First-principles data

| formula | theory | hole barrier from the first layer into the second [eV] | calculated first layer's gap [eV] | calculated second layer's gap [eV] |
|---|---|---|---|---|
| ZnSe/InGaAs (In content 25%) on a (110) GaAs substrate | HSE06+SOC | -1.100 | 2.318 | 0.976 |